DFT results

At the r²SCAN level, an Mg atom dissolved interstitially in amorphous Na2Si2O5 (Fermi level in the centre of the gap) (remark: not checked against measurements; a learned potential made the glass) shows a q of the most stable charge state of 2 e.
At the HSE06 on r2SCAN geometries level, Ca_i at the undissociated 60° dislocation core in Si in Fd-3m (Burgers vector 1/2⟨110⟩, line along ⟨110⟩, glide plane (111), core structure: glide set, with a 5/7 ring and its core atoms paired along the line, one defect per 15.4 Å of line) (remark: not checked against measurements) shows an equilibrium charge state q at the dislocation core for EF = E_VBM + Eg/2 of 2 e, a lowest-formation-energy charge state in the bulk crystal, EF at midgap of 2 e and a charge transition level ε(+2/+1) in the bulk, relative to the VBM of 0.92 eV.
According to r2SCAN+rVV10 on r2SCAN geometries, an Al atom dissolved interstitially in amorphous GeS2 (Fermi level in the centre of the gap) (remark: not checked against measurements; a learned potential made the glass; the cell was lower at charge 0, which isn't counted; the guest binds to a flaw of the glass in some cells) has a q of the most stable charge state of 1 e.
At the HSE06 on r2SCAN geometries level, He_i at the 30° C-core Shockley partial in the basal plane of SiC in P63mc (4H polytype, Burgers vector 1/3⟨1-100⟩, line along ⟨11-20⟩, glide plane (0001), core structure: glide set, with its core atoms paired along the line, one defect per 12.3 Å of line) (remark: not checked against measurements) shows an equilibrium charge state q at the dislocation core for EF = E_VBM + Eg/2 of 0.00 e and a lowest-formation-energy charge state in the bulk crystal, EF at midgap of 0.00 e.
According to HSE06 on r2SCAN geometries, sulfur on the arsenic sublattice at the Al-core 30° Shockley partial dislocation in AlAs in F-43m (Burgers vector 1/6⟨112⟩, line along ⟨110⟩, glide plane (111), core structure: glide set, with its core atoms paired along the line, one defect per 16.1 Å of line) (remark: not checked against measurements) has an equilibrium charge state q at the dislocation core for EF = E_VBM + Eg/2 of 1 e and a lowest-formation-energy charge state in the bulk crystal, EF at midgap of 1 e.
At the HSE06 on r2SCAN geometries level, Be_Al at the Al core of the 30° Shockley partial dislocation in AlSb in F-43m (Burgers vector 1/6⟨112⟩, line along ⟨110⟩, glide plane (111), core structure: glide set, with its core atoms paired along the line, one defect per 17.5 Å of line) (remark: not checked against measurements) shows an equilibrium charge state q at the dislocation core for EF = E_VBM + Eg/2 of -1 e and a lowest-formation-energy charge state in the bulk crystal, EF at midgap of -1 e.
At the r2SCAN+rVV10 on r2SCAN geometries level, an Ge atom dissolved interstitially in amorphous Ta2O5 (Fermi level in the centre of the gap) (remark: not checked against measurements; a learned potential made the glass) shows a q of the most stable charge state of 4 e.
According to HSE06 on r2SCAN geometries, C on As's site at the As core of the Frank partial of vacancy type in GaAs in F-43m (Burgers vector 1/3⟨111⟩, line along ⟨110⟩, fault plane (111), lowest core structure found, one defect per 16.0 Å of line) (remark: not checked against measurements) has an equilibrium charge state q at the dislocation core for EF = E_VBM + Eg/2 of -1 e and a lowest-formation-energy charge state in the bulk crystal, EF at midgap of -1 e.
At the r²SCAN level, an extra Ni atom in organosilicate glass (SiCOH) with one methyl group to each Si (Fermi level at mid-gap) (remark: not checked against measurements; the glass is a bond-switching model; a higher charge may be more stable) shows a q of the most stable charge state of 1 e.
At the HSE06 on r2SCAN geometries level, an Ir atom dissolved interstitially in amorphous La2Si2O7 (Fermi level in the centre of the gap) (remark: not checked against measurements; a learned potential made the glass) shows a q of the most stable charge state of 1 e.
At the DD-PBE0 on r2SCAN geometries level, an additional Sn atom dissolved in a-SiC:H (42% H) (Fermi level in the centre of the gap) (remark: not checked against measurements; the glass is a bond-switching model; no lower charge was tried) shows a q of the most stable charge state of 0.00 e.